Computed values

[HSE06@PBE] Li2CN2 (space group I4/mmm), -1% biaxial strain in the (001) plane: calculated energy gap = 4.9 eV
[PBEsol] Rb₃Cl₂Br (space group P-3m1): calculated energy gap = 4.4 eV
[GW (G₀W₀@HSE06)] BaOsGeO₆ (space group P-31c): calculated energy gap = 2.2 eV
[PBEsol] Cs₄RbAuO₂Se (space group P4/mmm): calculated energy gap = 1.2 eV
[r2SCANh] LiGaSnSe₄ (space group Aem2): calculated energy gap = 1.9 eV
[HSE06] Cu₂CdGeS₂Te₂ (space group Fmm2), [001] axis strained uniaxially by +1.5%: calculated energy gap = 0.8 eV
[HSE06] CrOBrCl₃ (space group P1) (remark: doubtful: a missing or small moment may come from starting with too little spin, or none): calculated energy gap = 0.5 eV
[DD-r2SCANH] Ta₂O₅ (space group C2/m), [100] axis strained uniaxially by -2.4%: calculated energy gap = 5.7 eV; vs measured: unstrained Ta2O5 (phase not stated): band gap 3.9 eV
[LDA] Rb₂VCl₂Br₄ (space group I4/mmm), 120° spin spiral: calculated energy gap = 0.0 eV
[HISS] MgVF₆ (space group Cm): calculated energy gap = 4.3 eV
[r2SCANh] Ga₅C₃N (space group P6₃mc), using the Al₅C₃N cell parameters: calculated energy gap = 1.5 eV
[r2SCAN] BaIrSiO6 (space group P312): calculated energy gap = 0.0 eV